Calculated properties

compound & symmetry & system & theory & result \\
\hline
Ti4Nb4Si5Ge3 & Pm & - & DFT-PBE & density of states N(E) averaged over approximately EF ± 0.4 eV 0.547 states/eV per atom \\
Pt2SSe3 & P-1 & - & optB86b-vdW & density of states N(E) averaged over approximately EF ± 0.4 eV 0.230 states/eV per atom \\
α-AgF2 & Pbca & biaxially strained by +3% in the (001) plane & rev-vdW-DF2 & density of states N(E) averaged over approximately EF ± 0.4 eV 0.519 states/eV per atom; elastic strain energy 7.916 meV atom⁻¹; mean in-plane stress σ∥ (positive = tensile) 3.360 GPa \\
ReTaSi & Ima2 & biaxially strained by +0.5% in the (100) plane & DFT-PBEsol & density of states N(E) averaged over approximately EF ± 0.4 eV 0.481 states/eV per atom; elastic strain energy 0.794 meV atom⁻¹; mean in-plane stress σ∥ (positive = tensile) 1.598 GPa \\
ordered Ta3.5Nb0.5CN & Pm & - & r2SCAN+SOC & density of states N(E) averaged over approximately EF ± 0.4 eV 0.363 states/eV per atom \\
Ge2C & P3m1 & at 6 GPa & WC & density of states N(E) averaged over approximately EF ± 0.4 eV 0.143 states/eV per atom \\
pyrite-type PtSb2 & - & - & vdW-DF2 & density of states N(E) averaged over approximately EF ± 0.4 eV 0.337 states/eV per atom \\
CrTaN2 & P4/mmm & spins alternating (110) planes & TPSS & density of states N(E) averaged over approximately EF ± 0.4 eV 0.452 states/eV per atom; maximum local spin moment 2.601 Bohr magnetons \\
ZrWC & Fmmm & - & DFT-PBEsol & density of states N(E) averaged over approximately EF ± 0.4 eV 0.518 states/eV per atom; ΔE vs. Ima2 order -17.97 meV atom⁻¹ \\
Mo2W5C7 & Cm & - & r2SCAN+SOC & density of states N(E) averaged over approximately EF ± 0.4 eV 0.158 states/eV per atom \\
IrCu3Al8 & C222 & +3% biaxial strain in the (001) plane, other dimensions held & SCAN & density of states N(E) averaged over approximately EF ± 0.4 eV 0.393 states/eV per atom \\
TaSiC2 & P3m1 & - & DFT-PBEsol & density of states N(E) averaged over approximately EF ± 0.4 eV 0.337 states/eV per atom \\
MnFePtNi9 & P4mm & +1% biaxial strain in the (110) plane & DFT-PBE & density of states N(E) averaged over approximately EF ± 0.4 eV 1.142 states/eV per atom; spin polarization P close to the Fermi level -42.79 %; maximum local spin moment 3.401 Bohr magnetons; elastic strain energy 2.663 meV atom⁻¹; mean in-plane stress σ∥ (positive = tensile) 3.668 GPa \\
GaIn2NAs2 & P3m1 & - & DFT (LDA) & density of states N(E) averaged over approximately EF ± 0.4 eV 0.120 states/eV per atom \\
Zr3Si5Ge8 & Pmm2 & - & DFT-PBE & density of states N(E) averaged over approximately EF ± 0.4 eV 0.544 states/eV per atom \\
RuCoIr2Si8 & P2/m & +3% uniaxial strain along [010] & vdW-DF-cx & density of states N(E) averaged over approximately EF ± 0.4 eV 0.444 states/eV per atom \\